First-principles data

| formula | symmetry | case | method | result |
|---|---|---|---|---|
| Li$_2$TeCl$_6$ | P$\bar{3}$1m | P$\bar{3}$1m-ordered, unlike-pair fraction 33% | LDA | enthalpy of formation -1.0 eV atom⁻¹ |
| HgSnS2 | Amm2 | - | r2SCAN+rVV10 | calculated density 7.021 g/cm^3; mean NN distance 2.686 Å; unit-cell parameter a 3.946 Å; lattice parameter b 3.808 Å; c 12.07 Å; average of the 5 shortest interatomic distances from the Hg site 2.797 Å |